First-principles data

1. Mo1 Si2 Zr2 (P4/mbm, #127): GGA-PBEsol elastic constant C33 262.0 GPa, elastic constant C44 139.9 GPa, highest zone-centre vibration of the computed cell 449.4 cm⁻¹, Poisson's ratio (Hill average) 0.231, longitudinal speed of sound in a polycrystal 7.038 km/s, transverse speed of sound in a polycrystal 4.161 km/s
2. Al2 Ga2 P3 Sb1 (P3m1, #156): SOGGA elastic constant C33 155.5 GPa, elastic constant C44 30.97 GPa, Poisson's ratio (Hill average) 0.297, Vickers hardness (empirical estimate) 5.354 GPa
3. Mo1 N2 Zn1 (P63/mmc, #194): GGA-PBEsol elastic constant C33 479.5 GPa, elastic constant C44 61.46 GPa, Poisson's ratio (Hill average) 0.318, longitudinal speed of sound in a polycrystal 7.247 km/s, transverse speed of sound in a polycrystal 3.744 km/s, elastic Debye temperature 586.2 K
4. Au1 Co1 Cu4 Sn6 (P-3m1, #164): GGA-PBEsol elastic constant C33 157.8 GPa, elastic constant C44 62.03 GPa, Poisson's ratio (Hill average) 0.317, longitudinal speed of sound in a polycrystal 4.132 km/s, transverse speed of sound in a polycrystal 2.139 km/s, elastic Debye temperature 269.3 K
5. NbNi (P4/nmm): GGA-PBEsol elastic constant C33 306.2 GPa, elastic constant C44 90.21 GPa, Poisson's ratio (Hill average) 0.396
6. Ga5 Sr1 (P6/mmm, #191): GGA-PBEsol elastic constant C33 76.94 GPa, elastic constant C44 24.84 GPa, Poisson's ratio (Hill average) 0.351, longitudinal speed of sound in a polycrystal 3.403 km/s, transverse speed of sound in a polycrystal 1.632 km/s, elastic Debye temperature 200.2 K
7. Ga7 In1 (I4/mmm, #139): GGA-PBEsol elastic constant C33 69.43 GPa, elastic constant C44 8.00 GPa, highest zone-centre vibration of the computed cell 176.5 cm⁻¹, Poisson's ratio (Hill average) 0.412, longitudinal speed of sound in a polycrystal 3.275 km/s, transverse speed of sound in a polycrystal 1.269 km/s
8. La4Te3S (R-3m): GGA-PBEsol elastic constant C33 86.43 GPa, elastic constant C44 55.92 GPa, Poisson's ratio (Hill average) 0.311, longitudinal speed of sound in a polycrystal 3.985 km/s, transverse speed of sound in a polycrystal 2.086 km/s, elastic Debye temperature 222.5 K
9. Al4 Cu3 (R3m, #160): GGA-PBEsol elastic constant C33 184.0 GPa, elastic constant C44 48.19 GPa, Poisson's ratio (Hill average) 0.330, longitudinal speed of sound in a polycrystal 5.711 km/s, transverse speed of sound in a polycrystal 2.879 km/s, elastic Debye temperature 400.6 K
10. Ir2 Mg1 Sn2 (P-3m1, #164): GGA-PBEsol elastic constant C33 295.5 GPa, elastic constant C44 54.34 GPa, Poisson's ratio (Hill average) 0.320, longitudinal speed of sound in a polycrystal 4.328 km/s, transverse speed of sound in a polycrystal 2.227 km/s, elastic Debye temperature 280.0 K
11. Mn2 Mo1 Si1 (C2/m, #12): HSEsol elastic constant C33 574.3 GPa, elastic constant C44 172.3 GPa, Poisson's ratio (Hill average) 0.256, longitudinal speed of sound in a polycrystal 7.964 km/s, transverse speed of sound in a polycrystal 4.559 km/s, elastic Debye temperature 668.8 K
12. N4 Sc4 Ti1 (I4/m, #87): GGA-PBEsol elastic constant C33 360.2 GPa, elastic constant C44 119.4 GPa, Poisson's ratio (Hill average) 0.210, longitudinal speed of sound in a polycrystal 8.977 km/s, transverse speed of sound in a polycrystal 5.436 km/s, elastic Debye temperature 780.7 K
13. Zr2Co2Al (P4/mbm): GGA-PBEsol elastic constant C33 192.6 GPa, elastic constant C44 70.25 GPa, Poisson's ratio (Hill average) 0.349, longitudinal speed of sound in a polycrystal 5.650 km/s, transverse speed of sound in a polycrystal 2.717 km/s, elastic Debye temperature 364.1 K
14. Al3 Pt1 Si2 Y3 (P-62m, #189): r²SCAN elastic constant C33 209.8 GPa, elastic constant C44 100.1 GPa, Poisson's ratio (Hill average) 0.233, longitudinal speed of sound in a polycrystal 5.867 km/s, transverse speed of sound in a polycrystal 3.461 km/s, elastic Debye temperature 425.5 K
15. Ru1 Zn2 Zr3 (P4/mmm, #123): GGA-PBEsol elastic constant C33 165.4 GPa, elastic constant C44 61.10 GPa, Poisson's ratio (Hill average) 0.338, longitudinal speed of sound in a polycrystal 5.072 km/s, transverse speed of sound in a polycrystal 2.509 km/s, elastic Debye temperature 322.9 K
16. Al4 Ni2 Pt1 Ru1 (P4mm, #99): GGA-PBEsol elastic constant C33 250.8 GPa, elastic constant C44 111.3 GPa, Poisson's ratio (Hill average) 0.325, longitudinal speed of sound in a polycrystal 5.852 km/s, transverse speed of sound in a polycrystal 2.980 km/s, elastic Debye temperature 425.4 K